Computed values

compound; space group; system; functional; remark; result
ScAgAlSn; Pmmm; -; PBEsol; -; "lowest zone-center optical phonon frequency (negative if imaginary) 71.00 cm⁻¹; EPC constant λ 0.260; electron MFP at 300 K 13.65 nm"
CaBi2O6; P-31m; +1% biaxial strain in the (0001) plane; BLYP+D3(BJ); doubtful: it relaxed to a cell whose proportions differ from the given one's by over 8%; lowest zone-center optical phonon frequency (negative if imaginary) 49.09 cm⁻¹
half-Heusler ZrNiGe; -; (001) biaxial strain, ε_∥ = +3%, ε_⊥ = 0; PET-OMat-S (machine-learned potential); -; lowest zone-center optical phonon frequency (negative if imaginary) 181.5 cm⁻¹
Li₂InGaSe₄; I4̄; under an applied pressure of 4.5 GPa; PBEsol; -; "lowest zone-center optical phonon frequency (negative if imaginary) 48.64 cm⁻¹; average electronic part of the relative permittivity 6.230; direction-averaged n(0) 2.496; optical birefringence (extraordinary minus ordinary) 0.060"
K₂PtAs₂; Cmcm; -; MACE-MPA-0+D3(BJ) (machine-learned potential); doubtful: it relaxed to a cell whose proportions differ from the given one's by over 8%; lowest zone-center optical phonon frequency (negative if imaginary) 54.04 cm⁻¹
AlB₂As₂Sb; Imm2; -; PET-OMAD-S (machine-learned potential); -; lowest zone-center optical phonon frequency (negative if imaginary) 90.94 cm⁻¹
K2LiAlH6; Fm-3m; at 1.5 GPa; LDA; -; "lowest zone-center optical phonon frequency (negative if imaginary) 171.2 cm⁻¹; average electronic part of the relative permittivity 3.862; direction-averaged n(0) 1.965; optical birefringence (extraordinary minus ordinary) 0.000"
RuNi3Ge2; P4mm; -; PET-OMat-S (machine-learned potential); -; lowest zone-center optical phonon frequency (negative if imaginary) 102.8 cm⁻¹
ZrIr2Zn; P4/mmm; -; HSE06; -; lowest zone-center optical phonon frequency (negative if imaginary) 134.0 cm⁻¹
KNbTe₂; P6₃/mmc; -; PBEsol; -; lowest zone-center optical phonon frequency (negative if imaginary) 30.38 cm⁻¹
La5YAu4Ga2; I4mm; -; PET-OMat-S (machine-learned potential); -; lowest zone-center optical phonon frequency (negative if imaginary) 30.28 cm⁻¹
Sr3In2SnGe; Imm2; on the lattice of Sr3Al2SnGe; PBEsol; -; lowest zone-center optical phonon frequency (negative if imaginary) 39.93 cm⁻¹
V₂Ir₃; I4/mmm; -; HISS; -; lowest zone-center optical phonon frequency (negative if imaginary) 75.14 cm⁻¹
cristobalite-type PNO; I2₁2₁2₁; +1% (010) biaxial strain; r2SCAN; -; "lowest zone-center optical phonon frequency (negative if imaginary) 221.0 cm⁻¹; κ_l,avg (300 K) 55.90 W/(m K); orientation-averaged phonon thermal conductivity at 300 K for isotopically pure material 55.97 W/(m K)"
LiAlS₂O₈; C2/m; -; r²SCAN+D3(BJ); -; "lowest zone-center optical phonon frequency (negative if imaginary) 128.7 cm⁻¹; average electronic part of the relative permittivity 2.567; direction-averaged n(0) 1.602"
Ir₅Pt₃; P4/mmm; under an applied pressure of 2.5 GPa; r2SCAN; -; lowest zone-center optical phonon frequency (negative if imaginary) 50.41 cm⁻¹
MgFePt₂; P4/mmm; +0.5% (001) biaxial strain; PBEsol; -; lowest zone-center optical phonon frequency (negative if imaginary) 83.57 cm⁻¹
Y₃RuAl₃Si₂; P6̄2m; -; PBEsol; -; "lowest zone-center optical phonon frequency (negative if imaginary) 130.1 cm⁻¹; phonon resistivity ρ_ph perpendicular to c at T = 300 K 51.59 μΩ-cm; phonon resistivity ρ_ph parallel to c at T = 300 K 38.58 μΩ-cm; EPC constant λ 0.276; electron MFP at 300 K 6.683 nm"
Ga₃Al₂Bi₅; I4̄m2; -; r2SCAN; -; lowest zone-center optical phonon frequency (negative if imaginary) 33.16 cm⁻¹
LiAgGa₂S₄; I4̄; -; PET-MAD-S 1.6 (machine-learned potential); -; lowest zone-center optical phonon frequency (negative if imaginary) 60.57 cm⁻¹
La₂NiZn; Amm2; under an applied pressure of 6 GPa; PET-OMat-S (machine-learned potential); -; lowest zone-center optical phonon frequency (negative if imaginary) 66.78 cm⁻¹
CdZn₃S₃Te; P3m1; -; PET-OMAD-S+D3(BJ) (machine-learned potential); -; lowest zone-center optical phonon frequency (negative if imaginary) 27.01 cm⁻¹
LiZrPdGa; F4̄3m; -; PET-OMAD-S+D3(BJ) (machine-learned potential); -; lowest zone-center optical phonon frequency (negative if imaginary) 173.7 cm⁻¹
Pb₆HfO₈; Fm3̄m; -; r2SCAN; -; lowest zone-center optical phonon frequency (negative if imaginary) -232.8 cm⁻¹